Formula, System, Theory, Remark, "Infrared intensity (per cell, summed over both in-plane directions) [km/mol]"
α-cristobalite SiO2(101) with 2.4 trimethylsilyl-capped oxygen atoms and 2.4 OH groups per nm², "band of the antisymmetric deformation of CH3 bonded to Si (6 modes per cell) at the reacting site before the step O-H* + HfCl4 → O-HfCl3* + HCl, 1.6 nm² cell", PBEsol, "not checked against measurements; one of several forms of this termination; rough, from few k-points", 27